Calculated properties

formula, space group, system, observed, method, cohesive energy [eV atom⁻¹]
TiBr2, P-3m1, on the r2SCAN+U+rVV10 structure, -, RPA, 3.59
Sr3Cr2O8, "R-3m, #166", -, -, r²SCAN+rVV10, 5.54
dwornikite (NiSO4·H2O), -, -, -, r²SCAN, 4.25
elpasolite Cs2AgBiBr6, -, -, -, r²SCAN+rVV10, 2.92
HgSO4, "Pmn21, #31", -, -, r²SCAN+rVV10, 3.73
CsCl-type ZrCo, -, -, -, r²SCAN, 5.53
perovskite KZnF3, "Pm-3m, #221", -, -, r²SCAN+rVV10, 3.93
orthorhombic PbHfO3, "Pbam, #55", -, -, r²SCAN, 6.31
Th7Rh3, "P63mc, #186", -, -, r²SCAN, 6.38
Rb2In2(Te4O10)(TeO3)2, P-1, -, -, r²SCAN+rVV10, 4.04
C1b MnNiSb, -, -, -, r²SCAN, 3.84
InSb2Se4Br, "C2/m, #12", -, -, r²SCAN+rVV10, 3.07
Co2B, "I4/mcm, #140", -, -, r²SCAN+rVV10, 5.62
YIG (Y3Fe5O12), -, -, -, r²SCAN+rVV10, 6.19
YNi2B2C, I4/mmm, -, -, r²SCAN+rVV10, 6.32
iridarsenite (IrAs2), -, -, -, r²SCAN, 4.84
pyrite-type MnSe2, -, -, -, r²SCAN, 3.39
CaAl2Si2O7(OH)2·H2O, Cmcm, -, -, r²SCAN, 5.52
CsB3O5, P212121, -, -, r²SCAN, 6.31
H3PO4, "P21/c, #14", r2SCAN+rVV10 optimized structure, cohesive energy = 3243.3 kJ/mol (298 K), RPA, 4.09
Cu2ZnSiS4, Pmn21, -, -, r²SCAN, 3.89
TiCl4, "P21/c, #14", r2SCAN+rVV10 optimized structure, -, diffusion Monte Carlo, 3.59
FeI2, P-3m1, -, cohesive energy = 2.47 eV per atom (heats of formation), r²SCAN, 2.72
Rb4Ge(P2S6)2, C2/c, -, -, r²SCAN, 3.47
cubic Na2WO4, -, -, -, r²SCAN, 5.40
Heusler Co2TiSi, -, -, -, r²SCAN, 5.37
LiYF4, "I41/a, #88", -, -, r²SCAN, 5.58
cubic TiBr4, -, -, cohesive energy = 3.13 eV per atom (heats of formation), r²SCAN, 3.38
MgCr2O4, "Cmcm, #63", -, -, r²SCAN+rVV10, 5.56
C11b MoSi2, -, -, -, r²SCAN, 5.46
antifluorite K2S, -, -, cohesive energy = 2.89 eV per atom (heats of formation), r²SCAN, 2.82
half-Heusler LiCdP, -, -, -, r²SCAN+rVV10, 2.72